r²SCAN run on Rh2MoIn (space group P4/mmm) finished: average Rh Bader charge = -0.66 e, average Mo Bader charge = 0.80 e, average In Bader charge = 0.53 e
r²SCAN+rVV10 run on Br2La4OsPt (space group P2/m) finished: average La Bader charge = 1.41 e, average Os Bader charge = -2.05 e, average Pt Bader charge = -1.90 e, average Br Bader charge = -0.85 e
r²SCAN run on O8TaTe2Y (space group Cmce) finished: average Y Bader charge = 2.33 e, average Ta Bader charge = 3.04 e, average Te Bader charge = 2.42 e, average O Bader charge = -1.28 e
r²SCAN run on AgBiF6K2 (space group P2_1/c) finished: average K Bader charge = 0.90 e, average Ag Bader charge = 0.79 e, average Bi Bader charge = 2.20 e, average F Bader charge = -0.80 e
r²SCAN run on Li2O6PaRu (space group R-3) finished: average Li Bader charge = 0.90 e, average Pa Bader charge = 3.00 e, average Ru Bader charge = 2.19 e, average O Bader charge = -1.17 e
r²SCAN run on Co4La3Si4 (space group Immm) finished: average La Bader charge = 1.47 e, average Co Bader charge = -0.56 e, average Si Bader charge = -0.54 e
r²SCAN run on Ag2Ca2Ga (space group C2/m) finished: average Ca Bader charge = 1.37 e, average Ag Bader charge = -1.14 e, average Ga Bader charge = -0.46 e
r²SCAN run on MnNi2Y (space group R-3m) finished: average Y Bader charge = 1.67 e, average Mn Bader charge = 0.28 e, average Ni Bader charge = -0.98 e
r²SCAN run on Au2Co2La5 (space group P-1) finished: average La Bader charge = 1.17 e, average Co Bader charge = -1.36 e, average Au Bader charge = -1.56 e
r²SCAN run on GaIn2Y2 (space group C2/m) finished: average Y Bader charge = 1.53 e, average In Bader charge = -1.04 e, average Ga Bader charge = -0.97 e
r²SCAN run on FeNi9Pt2 (space group P4/mmm) finished: average Fe Bader charge = 0.52 e, average Ni Bader charge = 0.10 e, average Pt Bader charge = -0.69 e
r²SCAN run on LaRh3Si2 (space group Imma) finished: average La Bader charge = 1.58 e, average Rh Bader charge = -0.87 e, average Si Bader charge = 0.51 e
r²SCAN run on Hf4VZn3 (space group P4/mmm) finished: average Hf Bader charge = 0.94 e, average V Bader charge = -0.49 e, average Zn Bader charge = -1.09 e
r²SCAN+rVV10 run on C16H18Br2N2NiO2S4 (space group P-1) finished: average Br Bader charge = -0.05 e
r²SCAN+rVV10 run on Br6CsThTl (space group P-31c) finished: average Cs Bader charge = 0.87 e, average Tl Bader charge = 0.74 e, average Th Bader charge = 2.45 e, average Br Bader charge = -0.68 e
r²SCAN+rVV10 run on C23H29O4P (space group P1) finished: average C Bader charge = 0.02 e, average H Bader charge = 0.05 e, average P Bader charge = 3.45 e, average O Bader charge = -1.32 e